At the RPBE level, RbVMnO6 (Imma) shows a net moment of 0.11 μB/atom.
According to DFT (LDA), HfCrNO (R3m) (on the lattice of HfTiNO) has a net moment of 0.25 μB/atom.
According to DFT-PBEsol, Co3Cu2 (P3m1) has a net moment of 0.96 μB/atom.
According to DFT-r2SCAN, Ba5V2Cr3O14 (P3m1) has a net moment of 0.25 μB/atom.